Calculated properties

## Al4Se3S in P3m1, -0.5% biaxial strain in the (0001) plane
PBE+D3(BJ) results
εzz (z normal to the (0001) plane): 0.277 %

## manganese nickel phosphide MnNiP in P-62m, +1.6% biaxial strain in the (0001) plane
PBE results
εzz (z normal to the (0001) plane): -1.743 %

## cadmium zinc sulfide Cd2Zn3S5 in R3m, +1.2% biaxial strain in the (0001) plane
PBEsol results
εzz (z normal to the (0001) plane): -0.877 %

## Ga5Al3Se6S2 in P3m1, -1% biaxial strain in the (0001) plane
PBE+D3(BJ) results
εzz (z normal to the (0001) plane): 0.552 %

## aluminium nitride, -0.75% biaxial strain in the (0001) plane
r2SCAN results
εzz (z normal to the (0001) plane): 0.403 %

## WMoSe2Te2 in P3m1, +2.25% biaxial strain in the (0001) plane
PBE+D3(BJ) results
εzz (z normal to the (0001) plane): -0.919 %

## Ni4AgCuSn2 in R-3m, -1.6% biaxial strain in the (0001) plane
PBE results
εzz (z normal to the (0001) plane): 1.434 %

## rhombohedral LaFeO3 in R-3c, -1.5% biaxial strain in the (0001) plane
PBE results
εzz (z normal to the (0001) plane): 1.219 %

## yttrium scandium nitride YSc2N3 in P-3m1, +0.5% biaxial strain in the (0001) plane
PBEsol results
εzz (z normal to the (0001) plane): -0.239 %

## Ga2NP in P3m1, +1.5% biaxial strain in the (0001) plane
PBE results
εzz (z normal to the (0001) plane): -0.642 %

## Fe-Cd-Sn compound Fe3CdSn in R3m, +0.75% biaxial strain in the (0001) plane
PBE results
εzz (z normal to the (0001) plane): -0.364 %

## Cd2SeTe in P3m1, +1.5% biaxial strain in the (0001) plane
PBE results
εzz (z normal to the (0001) plane): -1.142 %

## CuPt-ordered InGaAs2, -2% biaxial strain in the (0001) plane
PBEsol results
εzz (z normal to the (0001) plane): 1.115 %

## rubidium gold selenide RbAu3Se2 in P-3m1, +2.4% biaxial strain in the (0001) plane
PBEsol results
εzz (z normal to the (0001) plane): -3.705 %

## dibismuth tritelluride in R-3m, -0.5% biaxial strain in the (0001) plane
PBE+D3(BJ) results
εzz (z normal to the (0001) plane): 0.555 %

## Fe2S3O12 in R-3, -1% biaxial strain in the (0001) plane
PBEsol results
εzz (z normal to the (0001) plane): 0.856 %

## gallium aluminum oxide GaAl3O6 in R3, +1.6% biaxial strain in the (0001) plane
PBE results
εzz (z normal to the (0001) plane): -0.828 %

## Ga6AsN5 in P31m, -0.8% biaxial strain in the (0001) plane
PBE results
εzz (z normal to the (0001) plane): 0.358 %

## K2BiAsSnS6 in P3, +2% biaxial strain in the (0001) plane
r2SCAN results
εzz (z normal to the (0001) plane): -0.873 %

## CrZrCN in R3m, -0.5% biaxial strain in the (0001) plane
PBEsol results
remark: not the ground state
εzz (z normal to the (0001) plane): 0.318 %

## Sn6Ge3Si in R3m, +1.6% biaxial strain in the (0001) plane
PBE results
εzz (z normal to the (0001) plane): -0.877 %

## CdZnSSe in P3m1, -1% biaxial strain in the (0001) plane
PBEsol results
εzz (z normal to the (0001) plane): 0.729 %

## 1T-hafnium(IV) sulfide, -1.5% biaxial strain in the (0001) plane
PBE+D3(BJ) results
εzz (z normal to the (0001) plane): 0.557 %

## HfTiNbN3 in P3m1, -2.4% biaxial strain in the (0001) plane
PBE results
εzz (z normal to the (0001) plane): 2.409 %